Computed values

## amorphous Ga17Te77Se6
r2SCAN+rVV10 results
remark: a learned potential made the glass; this method failed its lab check; its conductivities tend to be low
thermal conductivity at 100 K from Allen-Feldman theory: 0.124 W m⁻¹ K⁻¹
thermal conductivity at 150 K from Allen-Feldman theory: 0.128 W m⁻¹ K⁻¹
thermal conductivity at 200 K from Allen-Feldman theory: 0.130 W m⁻¹ K⁻¹
thermal conductivity at 250 K from Allen-Feldman theory: 0.130 W m⁻¹ K⁻¹
thermal conductivity at 400 K from Allen-Feldman theory: 0.131 W m⁻¹ K⁻¹
thermal conductivity at 500 K from Allen-Feldman theory: 0.131 W m⁻¹ K⁻¹

## melt-quenched amorphous SiYAlOx (Si:Y:Al = 53:30:17)
r2SCAN+rVV10 results
remark: a learned potential made the glass; this method failed its lab check; its conductivities tend to be low
thermal conductivity at 100 K from Allen-Feldman theory: 0.409 W m⁻¹ K⁻¹
thermal conductivity at 150 K from Allen-Feldman theory: 0.560 W m⁻¹ K⁻¹
thermal conductivity at 200 K from Allen-Feldman theory: 0.664 W m⁻¹ K⁻¹
thermal conductivity at 250 K from Allen-Feldman theory: 0.738 W m⁻¹ K⁻¹
thermal conductivity at 400 K from Allen-Feldman theory: 0.866 W m⁻¹ K⁻¹
thermal conductivity at 500 K from Allen-Feldman theory: 0.912 W m⁻¹ K⁻¹

## an amorphous solid of 22.8% PbO, 5.8% Bi2O3, 13.0% Al2O3, 58.5% SiO2 by moles
r2SCAN+rVV10 results
remark: a learned potential made the glass; this method failed its lab check; its conductivities tend to be low
thermal conductivity at 100 K from Allen-Feldman theory: 0.313 W m⁻¹ K⁻¹
thermal conductivity at 150 K from Allen-Feldman theory: 0.427 W m⁻¹ K⁻¹
thermal conductivity at 200 K from Allen-Feldman theory: 0.507 W m⁻¹ K⁻¹
thermal conductivity at 250 K from Allen-Feldman theory: 0.566 W m⁻¹ K⁻¹
thermal conductivity at 400 K from Allen-Feldman theory: 0.668 W m⁻¹ K⁻¹
thermal conductivity at 500 K from Allen-Feldman theory: 0.705 W m⁻¹ K⁻¹

## melt-quenched amorphous Ge–As–Te (30 at.% Ge, 34 at.% As and 36 at.% Te)
r2SCAN+rVV10 results
remark: a learned potential made the glass; this method failed its lab check; its conductivities tend to be low
thermal conductivity at 600 K from Allen-Feldman theory: 0.153 W m⁻¹ K⁻¹

## amorphous Al43Ge42Si10Ga5 oxide
r2SCAN+rVV10 results
remark: a learned potential made the glass; this method failed its lab check; its conductivities tend to be low
thermal conductivity at 100 K from Allen-Feldman theory: 0.412 W m⁻¹ K⁻¹
thermal conductivity at 150 K from Allen-Feldman theory: 0.570 W m⁻¹ K⁻¹
thermal conductivity at 200 K from Allen-Feldman theory: 0.678 W m⁻¹ K⁻¹
thermal conductivity at 250 K from Allen-Feldman theory: 0.755 W m⁻¹ K⁻¹
thermal conductivity at 400 K from Allen-Feldman theory: 0.885 W m⁻¹ K⁻¹
thermal conductivity at 500 K from Allen-Feldman theory: 0.928 W m⁻¹ K⁻¹

## amorphous Ta89Hf11 oxide
r2SCAN+rVV10 results
remark: a learned potential made the glass; this method failed its lab check; its conductivities tend to be low
thermal conductivity at 100 K from Allen-Feldman theory: 0.347 W m⁻¹ K⁻¹
thermal conductivity at 150 K from Allen-Feldman theory: 0.461 W m⁻¹ K⁻¹
thermal conductivity at 200 K from Allen-Feldman theory: 0.544 W m⁻¹ K⁻¹
thermal conductivity at 250 K from Allen-Feldman theory: 0.605 W m⁻¹ K⁻¹
thermal conductivity at 400 K from Allen-Feldman theory: 0.712 W m⁻¹ K⁻¹
thermal conductivity at 500 K from Allen-Feldman theory: 0.748 W m⁻¹ K⁻¹

## melt-quenched amorphous Sb–Te–S (21 at.% Sb, 18 at.% Te and 61 at.% S)
r2SCAN+rVV10 results
remark: a learned potential made the glass; this method failed its lab check; its conductivities tend to be low
thermal conductivity at 600 K from Allen-Feldman theory: 0.174 W m⁻¹ K⁻¹

## melt-quenched amorphous ZnSnGaOx (Zn:Sn:Ga = 50:38:12)
r2SCAN+rVV10 results
remark: a learned potential made the glass; this method failed its lab check; its conductivities tend to be low
thermal conductivity at 100 K from Allen-Feldman theory: 0.470 W m⁻¹ K⁻¹
thermal conductivity at 150 K from Allen-Feldman theory: 0.619 W m⁻¹ K⁻¹
thermal conductivity at 200 K from Allen-Feldman theory: 0.720 W m⁻¹ K⁻¹
thermal conductivity at 250 K from Allen-Feldman theory: 0.790 W m⁻¹ K⁻¹
thermal conductivity at 400 K from Allen-Feldman theory: 0.898 W m⁻¹ K⁻¹
thermal conductivity at 500 K from Allen-Feldman theory: 0.930 W m⁻¹ K⁻¹

## amorphous Ti47La20Al18Nb15 oxide
r2SCAN+rVV10 results
remark: a learned potential made the glass; this method failed its lab check; its conductivities tend to be low
thermal conductivity at 100 K from Allen-Feldman theory: 0.416 W m⁻¹ K⁻¹
thermal conductivity at 150 K from Allen-Feldman theory: 0.600 W m⁻¹ K⁻¹
thermal conductivity at 200 K from Allen-Feldman theory: 0.734 W m⁻¹ K⁻¹
thermal conductivity at 250 K from Allen-Feldman theory: 0.832 W m⁻¹ K⁻¹
thermal conductivity at 400 K from Allen-Feldman theory: 0.993 W m⁻¹ K⁻¹
thermal conductivity at 500 K from Allen-Feldman theory: 1.04 W m⁻¹ K⁻¹

## melt-quenched amorphous InGaSnWOx (In:Ga:Sn:W = 55:21:14:10)
r2SCAN+rVV10 results
remark: a learned potential made the glass; this method failed its lab check; its conductivities tend to be low
thermal conductivity at 600 K from Allen-Feldman theory: 0.852 W m⁻¹ K⁻¹

## melt-quenched amorphous La-Al-Ba-O-N (cation ratio La:Al:Ba = 61:29:10, N/(N+O) = 0.31)
r2SCAN+rVV10 results
remark: a learned potential made the glass; this method failed its lab check; its conductivities tend to be low
thermal conductivity at 100 K from Allen-Feldman theory: 0.382 W m⁻¹ K⁻¹
thermal conductivity at 150 K from Allen-Feldman theory: 0.503 W m⁻¹ K⁻¹
thermal conductivity at 200 K from Allen-Feldman theory: 0.584 W m⁻¹ K⁻¹
thermal conductivity at 250 K from Allen-Feldman theory: 0.638 W m⁻¹ K⁻¹
thermal conductivity at 400 K from Allen-Feldman theory: 0.719 W m⁻¹ K⁻¹
thermal conductivity at 500 K from Allen-Feldman theory: 0.742 W m⁻¹ K⁻¹

## melt-quenched amorphous Al-Y-Sr-O-N (cation ratio Al:Y:Sr = 54:32:14, N/(N+O) = 0.12)
r2SCAN+rVV10 results
remark: a learned potential made the glass; this method failed its lab check; its conductivities tend to be low
thermal conductivity at 600 K from Allen-Feldman theory: 1.02 W m⁻¹ K⁻¹

## melt-quenched amorphous aluminum boron oxide (Al0.79B0.21O1.5)
r2SCAN+rVV10 results
remark: a learned potential made the glass; this method failed its lab check; its conductivities tend to be low
thermal conductivity at 600 K from Allen-Feldman theory: 1.63 W m⁻¹ K⁻¹

## melt-quenched amorphous SiYGeOx (Si:Y:Ge = 74:15:11)
r2SCAN+rVV10 results
remark: a learned potential made the glass; this method failed its lab check; its conductivities tend to be low
thermal conductivity at 100 K from Allen-Feldman theory: 0.410 W m⁻¹ K⁻¹
thermal conductivity at 150 K from Allen-Feldman theory: 0.549 W m⁻¹ K⁻¹
thermal conductivity at 200 K from Allen-Feldman theory: 0.642 W m⁻¹ K⁻¹
thermal conductivity at 250 K from Allen-Feldman theory: 0.708 W m⁻¹ K⁻¹
thermal conductivity at 400 K from Allen-Feldman theory: 0.828 W m⁻¹ K⁻¹
thermal conductivity at 500 K from Allen-Feldman theory: 0.872 W m⁻¹ K⁻¹

## melt-quenched amorphous zinc magnesium gallium oxide (Mg/(Zn+Mg+Ga) = 0.11, Ga/(Zn+Mg+Ga) = 0.09)
r2SCAN+rVV10 results
remark: a learned potential made the glass; this method failed its lab check; its conductivities tend to be low
thermal conductivity at 100 K from Allen-Feldman theory: 0.464 W m⁻¹ K⁻¹
thermal conductivity at 150 K from Allen-Feldman theory: 0.592 W m⁻¹ K⁻¹
thermal conductivity at 200 K from Allen-Feldman theory: 0.677 W m⁻¹ K⁻¹
thermal conductivity at 250 K from Allen-Feldman theory: 0.735 W m⁻¹ K⁻¹
thermal conductivity at 400 K from Allen-Feldman theory: 0.821 W m⁻¹ K⁻¹
thermal conductivity at 500 K from Allen-Feldman theory: 0.847 W m⁻¹ K⁻¹

## melt-quenched amorphous Ga–Ge–S (20 at.% Ga, 18 at.% Ge and 62 at.% S)
r2SCAN+rVV10 results
remark: a learned potential made the glass; this method failed its lab check; its conductivities tend to be low
thermal conductivity at 100 K from Allen-Feldman theory: 0.207 W m⁻¹ K⁻¹
thermal conductivity at 150 K from Allen-Feldman theory: 0.237 W m⁻¹ K⁻¹
thermal conductivity at 200 K from Allen-Feldman theory: 0.253 W m⁻¹ K⁻¹
thermal conductivity at 250 K from Allen-Feldman theory: 0.263 W m⁻¹ K⁻¹
thermal conductivity at 400 K from Allen-Feldman theory: 0.275 W m⁻¹ K⁻¹
thermal conductivity at 500 K from Allen-Feldman theory: 0.278 W m⁻¹ K⁻¹

## amorphous As14Te86
r2SCAN+rVV10 results
remark: a learned potential made the glass; this method failed its lab check; its conductivities tend to be low
thermal conductivity at 100 K from Allen-Feldman theory: 0.129 W m⁻¹ K⁻¹
thermal conductivity at 150 K from Allen-Feldman theory: 0.133 W m⁻¹ K⁻¹
thermal conductivity at 200 K from Allen-Feldman theory: 0.135 W m⁻¹ K⁻¹
thermal conductivity at 250 K from Allen-Feldman theory: 0.136 W m⁻¹ K⁻¹
thermal conductivity at 400 K from Allen-Feldman theory: 0.136 W m⁻¹ K⁻¹
thermal conductivity at 500 K from Allen-Feldman theory: 0.137 W m⁻¹ K⁻¹

## melt-quenched amorphous ZnSiWOx (Zn:Si:W = 60:20:20)
r2SCAN+rVV10 results
remark: a learned potential made the glass; this method failed its lab check; its conductivities tend to be low
thermal conductivity at 100 K from Allen-Feldman theory: 0.370 W m⁻¹ K⁻¹
thermal conductivity at 150 K from Allen-Feldman theory: 0.466 W m⁻¹ K⁻¹
thermal conductivity at 200 K from Allen-Feldman theory: 0.527 W m⁻¹ K⁻¹
thermal conductivity at 250 K from Allen-Feldman theory: 0.568 W m⁻¹ K⁻¹
thermal conductivity at 400 K from Allen-Feldman theory: 0.639 W m⁻¹ K⁻¹
thermal conductivity at 500 K from Allen-Feldman theory: 0.663 W m⁻¹ K⁻¹

## melt-quenched amorphous titanium tellurium oxide (Ti/(Ti+Te) = 0.29)
r2SCAN+rVV10 results
remark: a learned potential made the glass; this method failed its lab check; its conductivities tend to be low
thermal conductivity at 600 K from Allen-Feldman theory: 0.720 W m⁻¹ K⁻¹

## melt-quenched amorphous tin aluminum oxide (Al/(Sn+Al) = 0.22)
r2SCAN+rVV10 results
remark: a learned potential made the glass; this method failed its lab check; its conductivities tend to be low
thermal conductivity at 600 K from Allen-Feldman theory: 0.959 W m⁻¹ K⁻¹

## melt-quenched amorphous TiTaSiBaOx (Ti:Ta:Si:Ba = 42:40:11:7)
r2SCAN+rVV10 results
remark: a learned potential made the glass; this method failed its lab check; its conductivities tend to be low
thermal conductivity at 100 K from Allen-Feldman theory: 0.362 W m⁻¹ K⁻¹
thermal conductivity at 150 K from Allen-Feldman theory: 0.506 W m⁻¹ K⁻¹
thermal conductivity at 200 K from Allen-Feldman theory: 0.613 W m⁻¹ K⁻¹
thermal conductivity at 250 K from Allen-Feldman theory: 0.692 W m⁻¹ K⁻¹
thermal conductivity at 400 K from Allen-Feldman theory: 0.827 W m⁻¹ K⁻¹
thermal conductivity at 500 K from Allen-Feldman theory: 0.872 W m⁻¹ K⁻¹

## melt-quenched amorphous Ge–Se–S (23 at.% Ge, 53 at.% Se and 24 at.% S)
r2SCAN+rVV10 results
remark: a learned potential made the glass; this method failed its lab check; its conductivities tend to be low
thermal conductivity at 600 K from Allen-Feldman theory: 0.133 W m⁻¹ K⁻¹

## melt-quenched amorphous Ge–Si–Te–Se (31 at.% Ge, 22 at.% Si, 30 at.% Te and 17 at.% Se)
r2SCAN+rVV10 results
remark: a learned potential made the glass; this method failed its lab check; its conductivities tend to be low
thermal conductivity at 100 K from Allen-Feldman theory: 0.140 W m⁻¹ K⁻¹
thermal conductivity at 150 K from Allen-Feldman theory: 0.150 W m⁻¹ K⁻¹
thermal conductivity at 200 K from Allen-Feldman theory: 0.154 W m⁻¹ K⁻¹
thermal conductivity at 250 K from Allen-Feldman theory: 0.156 W m⁻¹ K⁻¹
thermal conductivity at 400 K from Allen-Feldman theory: 0.158 W m⁻¹ K⁻¹
thermal conductivity at 500 K from Allen-Feldman theory: 0.159 W m⁻¹ K⁻¹

## melt-quenched amorphous YSiOx (Y:Si = 59:41)
r2SCAN+rVV10 results
remark: a learned potential made the glass; this method failed its lab check; its conductivities tend to be low
thermal conductivity at 600 K from Allen-Feldman theory: 0.883 W m⁻¹ K⁻¹

## melt-quenched amorphous SiBAlOx (Si:B:Al = 55:23:22)
r2SCAN+rVV10 results
remark: a learned potential made the glass; the cells have voids; this method failed its lab check; its conductivities tend to be low
thermal conductivity at 600 K from Allen-Feldman theory: 0.998 W m⁻¹ K⁻¹

## melt-quenched amorphous HfAlZrLaOx (Hf:Al:Zr:La = 60:16:16:8)
r2SCAN+rVV10 results
remark: a learned potential made the glass; this method failed its lab check; its conductivities tend to be low
thermal conductivity at 600 K from Allen-Feldman theory: 0.985 W m⁻¹ K⁻¹

## amorphous Ga29In29Si29Zn13 oxide
r2SCAN+rVV10 results
remark: a learned potential made the glass; this method failed its lab check; its conductivities tend to be low
thermal conductivity at 600 K from Allen-Feldman theory: 0.780 W m⁻¹ K⁻¹

## melt-quenched amorphous AlScSiOx (Al:Sc:Si = 55:35:10)
r2SCAN+rVV10 results
remark: a learned potential made the glass; this method failed its lab check; its conductivities tend to be low
thermal conductivity at 100 K from Allen-Feldman theory: 0.531 W m⁻¹ K⁻¹
thermal conductivity at 150 K from Allen-Feldman theory: 0.805 W m⁻¹ K⁻¹
thermal conductivity at 200 K from Allen-Feldman theory: 1.01 W m⁻¹ K⁻¹
thermal conductivity at 250 K from Allen-Feldman theory: 1.15 W m⁻¹ K⁻¹
thermal conductivity at 400 K from Allen-Feldman theory: 1.38 W m⁻¹ K⁻¹
thermal conductivity at 500 K from Allen-Feldman theory: 1.46 W m⁻¹ K⁻¹

## amorphous Hf80Ti20 oxide
r2SCAN+rVV10 results
remark: a learned potential made the glass; this method failed its lab check; its conductivities tend to be low
thermal conductivity at 600 K from Allen-Feldman theory: 1.02 W m⁻¹ K⁻¹

## melt-quenched amorphous titanium barium oxide (Ba/(Ti+Ba) = 0.18)
r2SCAN+rVV10 results
remark: a learned potential made the glass; this method failed its lab check; its conductivities tend to be low
thermal conductivity at 600 K from Allen-Feldman theory: 1.10 W m⁻¹ K⁻¹

## melt-quenched amorphous Ga–Ge–Se (14 at.% Ga, 18 at.% Ge and 68 at.% Se)
r2SCAN+rVV10 results
remark: a learned potential made the glass; this method failed its lab check; its conductivities tend to be low
thermal conductivity at 600 K from Allen-Feldman theory: 0.159 W m⁻¹ K⁻¹

## melt-quenched amorphous Si–C–N–O (26 at.% Si, 53 at.% C, 14 at.% N and 7 at.% O, mass density 2.955 g cm⁻³)
r2SCAN+rVV10 results
remark: a learned potential made the glass; this method failed its lab check; its conductivities tend to be low
thermal conductivity at 600 K from Allen-Feldman theory: 1.68 W m⁻¹ K⁻¹